Calculated properties

Crystal	Space group	Case	Functional	Remark	Effective mass of electrons [mₑ]
Ga3AlO6	#8	-	rSCAN	-	0.28
SrAl2Se4	Cccm	-	rSCAN	doubtful	0.55
ScInSiGeO7	P1	-2.4% biaxial strain in the (001) plane	r2SCAN+D3(BJ)-ATM	-	0.45
Ba2SrTi3O9	P3m1	-	GGA-PBE	-	1.32
CaPbTe2	#123	biaxial ε∥ = +2.4%, (001) plane	optB88-vdW	-	0.15
GeBi2Te4	-	2D slab	GGA-PBEsol	-	0.10
Mg4PdO6	#167	-	r²SCAN	-	0.62
lead hexafluorosilicate	#148	-	LDA	-	0.86
LuYAl2O6	#155	under 1.5 GPa	r²SCAN	-	1.12
SnSi5Ge6	#5	uniaxial [010] strain of +3%, laterally clamped	GFN1-xTB (tight binding)	doubtful	0.26
barium tungstate	#88	under 6 GPa	r2SCAN+rVV10	-	1.68
CaCdAsBr	#25	under 1 GPa	GLLB-SC	-	0.25
BaSr2Zr3O9	#123	-	r2SCAN+rVV10	-	0.51
W3MoS4Se4	Pm	-0.75% uniaxial strain along [010]	GFN1-xTB (tight binding)	-	0.84
GeSiO4	#69	under 8 GPa	GLLB-SC	-	0.63
scotlandite (lead sulfite)	-	(010)-plane biaxial strain: +2.25%, cell clamped out of plane	GGA-PBEsol	-	0.63